Computed values

* Ac1 Si3 in P63/mmc, hexagonal: DFT (r2SCAN) resistivity at 300 K of a square wire 8 nm wide in r2SCAN 14.5 μΩ cm
* Ag2Nb3TeS6 in Amm2: DFT (r2SCAN) width of the clear window above the lowest plasmon 0.11 eV, width of the hyperbolic range of photon energy 0.06 eV, chroma C* 5, lightness L* 68, redness a* 2, yellowness b* -5